DFT results

Calculations on In<sub>4</sub>AlSbPAs<sub>5</sub> (Cm, #8) with PBEsol yield a mean distance d<sub>avg</sub> of the 4 nearest atoms from the Sb site of 2.791 Å.
With PBEsol, we obtain for InSbAl<sub>2</sub>N<sub>4</sub> (Pm, #6) a mean distance d<sub>avg</sub> of the 4 nearest atoms from the Sb site of 2.197 Å.
With PBEsol, we obtain for SbGaBN<sub>3</sub> (Cm, #8) a mean distance d<sub>avg</sub> of the 4 nearest atoms from the Sb site of 2.304 Å.
Calculations on ordered In<sub>0.8</sub>Al<sub>0.2</sub>Sb<sub>0.4</sub>As<sub>0.6</sub> (C2, #5) with PBEsol yield a mean distance d<sub>avg</sub> of the 4 nearest atoms from the Sb site of 2.769 Å.
Calculations on InGa<sub>3</sub>Al<sub>2</sub>Sb<sub>6</sub> (Cm, #8) with PBE yield a mean distance d<sub>avg</sub> of the 4 nearest atoms from the Sb site of 2.726 Å.
Calculations on WMoP3Sb (Cm) with r2SCAN yield a mean distance d<sub>avg</sub> of the 4 nearest atoms from the Sb site of 2.647 Å.
Calculations on ordered In<sub>0.5</sub>Ga<sub>0.25</sub>Al<sub>0.25</sub>Sb (Pm, #6) with PBEsol yield a mean distance d<sub>avg</sub> of the 4 nearest atoms from the Sb site of 2.737 Å.
Calculations on ordered In<sub>0.25</sub>Ga<sub>0.25</sub>Al<sub>0.5</sub>Sb (Cm, #8) with r2SCAN yield a mean distance d<sub>avg</sub> of the 4 nearest atoms from the Sb site of 2.713 Å.
Calculations on Sb<sub>7</sub>GaAs<sub>8</sub> (Pm, #6) with LDA yield a mean distance d<sub>avg</sub> of the 4 nearest atoms from the Sb site of 2.802 Å.
With PBE, we obtain for GaAlSb2 (Cm) a mean distance d<sub>avg</sub> of the 4 nearest atoms from the Sb site of 2.693 Å.
With PBE, we obtain for Bi4SbO4Br (C2/m) a mean distance d<sub>avg</sub> of the 4 nearest atoms from the Sb site of 3.279 Å.
With PBEsol, we obtain for AuSb<sub>4</sub> (C2/c, #15) a mean distance d<sub>avg</sub> of the 4 nearest atoms from the Sb site of 2.926 Å.
With r2SCAN, we obtain for ordered Sb<sub>0.5</sub>P<sub>0.5</sub>AsGa (Cm, #8) a mean distance d<sub>avg</sub> of the 4 nearest atoms from the Sb site of 2.744 Å.
With PBE, we obtain for InGaSbAs (Cm) a mean distance d<sub>avg</sub> of the 4 nearest atoms from the Sb site of 2.742 Å.
Calculations on ordered Ga<sub>0.4</sub>Al<sub>0.6</sub>Sb<sub>0.4</sub>As<sub>0.6</sub> (Cm, #8) with PBEsol yield a mean distance d<sub>avg</sub> of the 4 nearest atoms from the Sb site of 2.630 Å.
Calculations on OsRu3Sb8 (C2/m) with PBEsol yield a mean distance d<sub>avg</sub> of the 4 nearest atoms from the Sb site of 2.701 Å.
With PBE, we obtain for Y<sub>4</sub>SbO<sub>4</sub>Cl (C2/m, #12) a mean distance d<sub>avg</sub> of the 4 nearest atoms from the Sb site of 3.235 Å.
With PBE, we obtain for Zn<sub>3</sub>Sb<sub>2</sub>O<sub>8</sub> (C2/c, #15) a mean distance d<sub>avg</sub> of the 4 nearest atoms from the Sb site of 1.910 Å.